First-principles data

Calculations on cubic CaZrO3 (Pm-3m) with vdW-DF-cx yield a magnetic moment of 0.00 Bohr magnetons per atom. With r2SCAN+rVV10, we obtain for trigonal lithium cadmium oxide (Li2CdO2) (P-3m1, #164) a calculated E_g of 2.66 eV.